DFT results

- ScGa2AlN4 [P-42m], -1% biaxial strain in the (001) plane: PET-OMAD-S (machine-learned potential) energy relative to the unstrained cell 1.595 meV/atom, mean in-plane stress, positive in tension -2.215 GPa
- Pt3PdGe2Si2 [Pm], at 4 GPa: PBEsol density of states within about 0.2 eV of the Fermi level 0.256 states/eV per atom
- AlGaP2 [P3m1]: PET-MAD-S 1.6 (machine-learned potential) volume 20.4 Å³/atom
- WMoIrAg [Pmm2]: PET-OMat-S (machine-learned potential) bulk modulus 244 GPa